Simulation summary

Crystal, Space group, System, Functional, Result
Ca2AlF7, Pnma, -, HSE06, calculated lowest direct bandgap 9.67 eV
CuGeAsTe, Pca2_1, -, r²SCAN+rVV10, compression modulus 66 GPa
MgBe8Cd7Ge16P32, I-4, -, r²SCANh, net magnetic moment μ 0.0 Bohr magnetons per atom
Dy3Sb2Se, Immm, (103) surface plane, r²SCAN+rVV10, workfunction 3.4 eV
scheelite-type thorium orthogermanate, -, -, r²SCAN+rVV10, net magnetic moment μ 0.0 Bohr magnetons per atom
LaInS3, Pnma, -, DD-RSH-CAM with spin-orbit coupling, calculated bandgap 2.0 eV
CaAg2Te2, P-3m1, (10-11) surface plane, r²SCAN+rVV10, surface formation energy 0.4 J m-2
Bi8NiAl7(BO3)16, C2, (110) surface plane, r2SCAN, surface formation energy 0.8 J m-2